Simulation summary

compound, symmetry, method, remark, result
HgReO3, P-1, r2SCAN+rVV10, -, largest atomic moment 0.12 μB; magnetisation 0.02 T; size of the spin polarisation at Fermi level 19 %; lead of parallel spins over the best other order 13 meV per magnetic atom
Co9MnZrTm5Si2, P63mc, r²SCAN, 4f moments left out, largest atomic moment 3.30 μB; magnetisation 0.30 T; size of the spin polarisation at Fermi level 19 %; lead of parallel spins over the best other order -13 meV per magnetic atom
Co4VO10P, C2, r2SCAN+U, -, largest atomic moment 2.91 μB; magnetisation 0.00 T; lead of parallel spins over the best other order -116 meV per magnetic atom
CoB2O6FN, R3, r2SCAN+U+rVV10, the magnetic order is undecided, largest atomic moment 2.61 μB; magnetisation 0.30 T; lead of parallel spins over the best other order 0.0 meV per magnetic atom